DFT results

crystal	space group	theory	CIE L*	CIELAB red-green coordinate a*	yellowness (b*)	chroma C*
BaGeIn2Pt	I4mm, #107	r²SCAN	80	-3	3	4
AsRuSc	P-62m, #189	r²SCAN	74	1	-2	2
Al2Ni6Tb3	Im-3m, #229	r²SCAN	85	-1	13	13
Nb5Ru6In	P2/m	r²SCAN	81	0.00	-1	1
Au4BaCaIn2	R-3m, #166	r²SCAN	85	-5	19	19
Ge4Ni3Pt	Pm, #6	r²SCAN	78	0.00	5	5
CrMn2V	Fm-3m, #225	r²SCAN	77	-2	3	3
DyCo2Ge2	I4/mmm	r²SCAN	71	2	0.00	2